Calculated properties

formula	symmetry	system	functional	result
Pb8Se3TeS4	Pm	-	PBEsol	median energy of optical excitations 2.413 eV; ΔE_mix vs. P2/m Pb8Se3Te5 and P2/m Pb8Se3S5 14.09 meV/atom
In5Sb2PS3	Pmm2	-	TM	median energy of optical excitations 3.792 eV
pyrite-type SnO2	-	-	TPSS	median energy of optical excitations 7.602 eV
Bi2OS2	P4/nmm	-	EV93	median energy of optical excitations 3.399 eV
CaPbMoO5	Imm2	-	BEEF-vdW	median energy of optical excitations 6.383 eV
YMoN3	C2/c	-	MN15-L	median energy of optical excitations 5.483 eV
CaH4O2Br2	C2/m	-	PBEsol	median energy of optical excitations 8.723 eV
ordered MgGa0.5Al1.5O4	R3m	-	HSE06	median energy of optical excitations 14.41 eV
Au2GeO3	Cc	-	TM	median energy of optical excitations 5.148 eV
Cu2ZnGeS2Te2	P1	-	PBEsol	median energy of optical excitations 2.627 eV
ordered Ag2HgSi0.5Ge0.5S4	Pm	-	HSE12s	median energy of optical excitations 6.504 eV
TlCuTiSe3	P21/m	-	Hartree-Fock	median energy of optical excitations 10.11 eV
ordered CuGaTe1.5S0.5	C2	-	PBEsol	median energy of optical excitations 3.117 eV; ΔE_mix vs. I-42d CuGaTe2 and I-42d CuGaS2 25.83 meV/atom
ordered PdSi0.5Ge0.5Se3	Cm	-	HSE06	median energy of optical excitations 4.843 eV
WO3	R-3c	-	HSE06	median energy of optical excitations 5.202 eV
CsKLi2TiSe4	P2	-	r²SCANh	median energy of optical excitations 6.679 eV
NaSbS2	C2/m	-	r2SCAN	median energy of optical excitations 4.012 eV
beta-cristobalite-type GeO2	I-42d	-	PBEsol	median energy of optical excitations 9.800 eV
As2SSe2	C2/m	-	HSE06+D3(BJ)	median energy of optical excitations 2.727 eV
PdSiSe3	C2/m	-	HSE06	median energy of optical excitations 5.163 eV
CsMgAgS2	Cmme	-	r2SCAN	median energy of optical excitations 6.489 eV
MgSO4	F-43m	-	r2SCAN	median energy of optical excitations 13.86 eV
Ga5AlN5As	P3	indium on the gallium site (In(Ga)) (site 3 of 3), 20% In substitution	r2SCAN	median energy of optical excitations 6.394 eV
LiGaS2	I-42d	-	HSE06	median energy of optical excitations 7.933 eV